Simulation summary

formula	space group	functional	result
YIn4N5	I4/m	PBEsol	hole effective mass m_h* harmonically averaged over directions 0.554 mₑ; Voigt–Reuss–Hill shear modulus 100.2 GPa; Hill Young's modulus E_H 251.9 GPa; C11 304.0 GPa; C12 115.3 GPa
ordered Ga0.5Al0.5N	Pmn2_1	PBE	hole effective mass m_h* harmonically averaged over directions 0.605 mₑ